First-principles data

[HSE06 hybrid DFT] tetragonal La8PtPd5 [I-4, #82], Ni_Pd center (site 1 of 2), 1 of 10 replaced: mean density of states in a window of roughly ±0.4 eV centred on EF = 0.794 states/eV per atom
[HSE06 hybrid DFT] tetragonal Sc2Rh5B2Si [P4/mbm, #127], Ga_B center, 1 of 8 replaced: mean density of states in a window of roughly ±0.4 eV centred on EF = 0.180 states/eV per atom
[BEEF-vdW] orthorhombic La2InBi5 [Cmmm, #65], Hg_In center, 1 of 4 replaced: mean density of states in a window of roughly ±0.4 eV centred on EF = 0.639 states/eV per atom
[TM] trigonal MgZr6Bi2 [P31m, #157], neutral V_Bi center, cell size N_atoms = 27: mean density of states in a window of roughly ±0.4 eV centred on EF = 0.985 states/eV per atom
[r2SCAN meta-GGA] tetragonal Pt4NiPd3Au4Ga4 [I4mm, #107]: mean density of states in a window of roughly ±0.4 eV centred on EF = 0.284 states/eV per atom, mixing energy relative to PtPdAuGa and PtNiAuGa in the P4mm structure = 10.10 meV/atom
[DFT (PBEsol)] trigonal Pd7Cu4Ga [P-3m1, #164] (remark: doubtful: the average over energy may be far from the value at the Fermi level itself, and can even change the other way): mean density of states in a window of roughly ±0.4 eV centred on EF = 0.673 states/eV per atom
[DFT (PBEsol)] CoMnVS4 [Cm]: mean density of states in a window of roughly ±0.4 eV centred on EF = 0.574 states/eV per atom, spin polarization near the Fermi level = -10.24 %, arithmetic mean of the Voigt and Reuss shear moduli = 85.88 GPa, isotropic Young's modulus in the Voigt–Reuss–Hill (VRH) scheme = 211.2 GPa, maximum zone-centre phonon frequency ω_max of the modelled cell = 462.4 cm⁻¹, highest spin magnetic moment among all atomic sites = 1.218 μB
[DFT-LDA] orthorhombic SnSi3CGe3 [Amm2, #38]: mean density of states in a window of roughly ±0.4 eV centred on EF = 0.251 states/eV per atom
[r2SCAN meta-GGA] CsCl-type RhIn [Pm-3m], Na substituting for Rh, 1 in 16: mean density of states in a window of roughly ±0.4 eV centred on EF = 0.446 states/eV per atom
[r2SCAN+SOC] cubic Ca3GaO [Pm-3m, #221], Hg_Ga center, 1 of 7 replaced: mean density of states in a window of roughly ±0.4 eV centred on EF = 0.503 states/eV per atom
[HSE06 hybrid DFT] trigonal ZrB2 [P-3m1, #164], Sc_Zr center, 1 of 18 replaced: mean density of states in a window of roughly ±0.4 eV centred on EF = 0.065 states/eV per atom
[r2SCAN meta-GGA] Mg15Mn [P-6m2]: mean density of states in a window of roughly ±0.4 eV centred on EF = 0.400 states/eV per atom, spin polarization near the Fermi level = -11.71 %, highest spin magnetic moment among all atomic sites = 4.407 μB
[r2SCAN meta-GGA] orthorhombic La2Ni4GeP3 [Cmm2, #35], As_P center (site 3 of 3), 1 of 9 replaced: mean density of states in a window of roughly ±0.4 eV centred on EF = 0.494 states/eV per atom
[r2SCAN meta-GGA] LaPt3B [Pm]: mean density of states in a window of roughly ±0.4 eV centred on EF = 0.166 states/eV per atom
[HSE06 hybrid DFT] rhombohedral Sr3MgY3S8 [R-3m, #166], neutral C_i center, cell size N_atoms = 30: mean density of states in a window of roughly ±0.4 eV centred on EF = 0.084 states/eV per atom
[HSE06 hybrid DFT] trigonal Sc3RuGa2Al3 [P31m, #157], Zn_Ga center, 1 of 6 replaced: mean density of states in a window of roughly ±0.4 eV centred on EF = 0.451 states/eV per atom